First-principles data

harmonic transition-state theory on r²SCAN+rVV10//rev-vdW-DF2 run on reaction Al(iPr-amd)I2* → Al(iPr-amd)I* + I* on Al/Co-terminated CoAl(110), iPr-amd: N,N'-diisopropylacetamidinate (remark: the same calculation in rev-vdW-DF2 missed its lab check on barriers; a bond is so stretched that an adsorbate may be little more than its pieces; the program warned about an electronic state; the slab's lower magnetic state isn't used) finished: 300 °C reverse rate constant per site at unit coverages, log10(k/s⁻¹) = 6.2
harmonic transition-state theory on rev-vdW-DF2 run on reaction AlH(CH3)2* → AlH(CH3)* + CH3* on Al/Ni-terminated NiAl(110) precovered with 8.5 CO per nm², 0.94 nm² cell (remark: this method missed its lab check on clean surfaces' barriers; the layer rearranges into a higher form than its reference, and a lower one may exist) finished: 300 °C reverse rate constant per site at unit coverages, log10(k/s⁻¹) = 10.3
harmonic transition-state theory on RPBE//rev-vdW-DF2 run on *SiHF3 → *SiHF2 + *F over Rh(211) (remark: it probably has a faster way to split; DFT didn't follow the whole path) finished: 300 °C reverse rate constant per site at unit coverages, log10(k/s⁻¹) = 8.4, log10 of the reactive sticking probability at 300 °C = -12.1
harmonic transition-state theory on r²SCAN+rVV10//rev-vdW-DF2 run on *H2O + *F → *HF + *OH on Ru(0001) (remark: the same calculation in rev-vdW-DF2 missed its lab check on barriers) finished: 300 °C reverse rate constant per site at unit coverages, log10(k/s⁻¹) = 12.5